We ran transition-state theory on rev-vdW-DF2//r²SCAN+rVV10 (no better than guessing on published processes) on the initial uptake of Mo(C6H6)2 with no inhibitor on TiN(111) with a full O layer on the sites of the next N layer and one third of the O terminated by H, versus amorphous SiO2 (4.1 OH/nm²) (p_precursor = 10 Pa) (remark: this method missed its lab check on sticking probabilities; first steps on ideal surfaces, not a film's selectivity; one patch of a glass that a learned potential made; the limits are for a further step that takes 1 s or no time; the slab has a lower form; this approach missed its lab check on selectivity; uptake on SiO2 may be too low; uptake on oxidised TiN may be too low) and found that its lower limit of log10 of the uptake rate on oxidised TiN over that on SiO2 (150 °C) is -9.9, its lower limit of log10 of the uptake rate on oxidised TiN over that on SiO2 (250 °C) is -7.8, its lower limit of log10 of the uptake rate on oxidised TiN over that on SiO2 (350 °C) is -6.3, its upper limit of log10 of the uptake rate on oxidised TiN over that on SiO2 (150 °C) is -6.5, its upper limit of log10 of the uptake rate on oxidised TiN over that on SiO2 (250 °C) is -2.4 and its upper limit of log10 of the uptake rate on oxidised TiN over that on SiO2 (350 °C) is 0.4.